Cu (space group Fm-3m), Co_Cu–Cl_Cu defect pair, 2.37 Å pair in a 108-site cell, parent sites 2.53 Å apart, 4 host atoms common to both first shells / r2SCAN / shortest Cl-Cu distance: 2.52 Å / displacement of Cl off the lattice site: 0.22 Å